DFT results

Calculations on MnFeS2 [P-4m2] with r2SCAN+rVV10 yield a G-modulus of 19.6 GPa, a modulus of elasticity in tension of 48.0 GPa, a Poisson coefficient of 0.22, a mass density of 3.83 g cm⁻³, a bulk modulus B of 23.7 GPa and a universal elastic anisotropy (AU) of 2.9.
With r2SCAN+rVV10, we obtain for SrGdCuSe3 [Pnma] a G-modulus of 28.6 GPa, a modulus of elasticity in tension of 72.7 GPa, a Poisson coefficient of 0.27, a mass density of 6.17 g cm⁻³, a bulk modulus B of 52.2 GPa and a universal elastic anisotropy (AU) of 0.85.
With r2SCAN, we obtain for Mo3B [Cmcm] a G-modulus of 118 GPa, a modulus of elasticity in tension of 312 GPa, a Poisson coefficient of 0.32, a mass density of 9.43 g cm⁻³, a bulk modulus B of 286 GPa and a universal elastic anisotropy (AU) of 0.27.
With r2SCAN, we obtain for CuZn(SeO3)2 [P21/c] a G-modulus of 40.7 GPa, a modulus of elasticity in tension of 101 GPa, a Poisson coefficient of 0.24, a mass density of 5.44 g cm⁻³, a bulk modulus B of 63.3 GPa and a universal elastic anisotropy (AU) of 0.37.
Calculations on SrCu2Si [P63/mmc] with r2SCAN yield a G-modulus of 36.3 GPa, a modulus of elasticity in tension of 92.9 GPa, a Poisson coefficient of 0.28, a mass density of 5.16 g cm⁻³, a bulk modulus B of 67.4 GPa and a universal elastic anisotropy (AU) of 2.8.
With r2SCAN, we obtain for Sc6AgTe2 [P-62m] a G-modulus of 42.7 GPa, a modulus of elasticity in tension of 108 GPa, a Poisson coefficient of 0.26, a mass density of 5.15 g cm⁻³, a bulk modulus B of 74.3 GPa and a universal elastic anisotropy (AU) of 0.21.
With r2SCAN, we obtain for Ag3P11 [Cm] a G-modulus of 36.3 GPa, a modulus of elasticity in tension of 90.5 GPa, a Poisson coefficient of 0.24, a mass density of 3.84 g cm⁻³, a bulk modulus B of 58.1 GPa and a universal elastic anisotropy (AU) of 0.40. Experimentally, Ag3P11 (Cm) has a density of 3.88 g/cm³ (monoclinic, X-ray density, X-ray diffraction).
Calculations on BaSrO2 [R-3m] with r2SCAN yield a G-modulus of 46.1 GPa, a modulus of elasticity in tension of 117 GPa, a Poisson coefficient of 0.27, a mass density of 5.57 g cm⁻³, a bulk modulus B of 83.4 GPa and a universal elastic anisotropy (AU) of 0.05.